1. Be2 S4 Te1 Zn3 (R3m): DFT (PBEsol) formation energy from the elements -0.73 eV/atom